With r2SCAN+rVV10, we obtain for the etch step (*Si)GeCl3 + Cl(g) → *Si• + GeCl4(g) (Cl• breaking the last Ge-Si back bond, from the Ge side; once the site has reacted with 2 Cl2) on (100)-(2×1) Si0.5Ge0.5 with one Cl on each dimer atom (site with one Ge atom initially bonded to three Cl (2.17, 2.17, 2.17 Å) and one Si (2.52 Å), 1.22 nm² surface cell) (remark: includes the strain of a crowded layer; one random arrangement of the alloy; without the halogen atom's spin-orbit coupling) a ZPE correction to ETS (referenced to separated reactants) of 0.00 eV, a ZPE contribution to the adsorption energy of the unreacted adsorbed state of 0.01 eV and a ZPE correction to the reaction energy (separated reactants → separated products) of 0.01 eV. Calculations on the etch step (*N)2SiF2 + HF(g) + HF(g) → (*N)SiF3 + *NH + HF(g) (HF breaking the Si-N back bond, with a second HF as the proton's relay; once the site has reacted with 1 HF) on β-Si3N4(10-10) slab capped with 4.5 NH2/nm² and 4.5 NH/nm² (computational cell spanning 1.32 nm² in the surface plane) with r2SCAN+rVV10 yield a zero-point vibrational energy (ZPVE) contribution to the transition state energy relative to isolated reactants of 0.15 eV and a ZPE correction to the reaction energy (separated reactants → separated products) of 0.13 eV. Calculations on the reaction Si-O + NH3 → Si-NH2 + H-O of one molecule with one Si-O bond in CaMgSi2O6 glass (at one 1.62 Å bond picked for a low transition state, with the attacked Si bonded to 4 O, and the leaving O to 1 Si, 2 Mg and 1 Ca at angles of 77°, 96° and 147° to the bond) with r2SCAN+rVV10 (remark: a learned potential made the glass; other bonds change too; the highest of 3 saddles; rough, as the saddle's unstable mode wasn't resolved; the attacked bond doesn't fully break) yield a zero-point energy (ZPE) contribution to the transition state energy, referenced to the isolated molecule and the empty glass of 0.05 eV. With r2SCAN+rVV10, we obtain for the etch step Br(g) → Br (on its neighbour Ge), with none of the surface's bonds parted (the first reaction of Br• near the Ge-Ge back bond of (*Ge)GeBr3; once the site has reacted with 2 HBr) on germanium (100)-(2×1) with a single hydrogen on each dimer atom (simulation cell with a 1.28 nm² cross-section parallel to the surface) (remark: its electronic state is in doubt; the etchant has already bound at the start; the saddle may be that of another motion; without the halogen atom's spin-orbit coupling) a ZPE correction to ETS (referenced to separated reactants) of 0.01 eV.